{"compound": "orthorhombic BiSeI", "space_group": "Pnma, orthorhombic", "system": "(010) surface plane, 8.4 Å slab", "method": "HSE06", "theoretical bandgap energy [eV]": 2.4, "observed": "bulk BiSeI (Pnma): optical gap = 1.28 eV (optical absorption)"}
{"compound": "tetragonal CaFe₂P₂", "space_group": "I4/mmm, tetragonal", "system": "(100) surface plane, 5.7 Å slab", "method": "PBEsol", "magnetic moment [μB/atom]": 0.2}
{"compound": "δ1-MoN", "system": "(112̄0) surface plane, 5.7 Å slab", "method": "LDA", "average DOS within approximately ±0.2 eV of the Fermi level [states/eV per atom]": 0.485}
{"compound": "ilmenite-type LiNbO3", "space_group": "R-3", "system": "(11-20) surface, 5.2 Å film", "method": "HSE06@PBE", "theoretical smallest valence-to-conduction band gap at the same k-point [eV]": 5.717, "observed": "bulk LiNbO3 (R3c): smallest direct gap = 3.8 eV (single crystal, optical absorption)"}